Within HSE06, monoclinic CdHgSe₃TeZn₂ in Cm, No. 8 is found to have a Zn₂CdHgSe₄–Zn₂CdHgTe₄ mixing energy (I4̄2m endmembers as reference) of 9.693 meV/atom.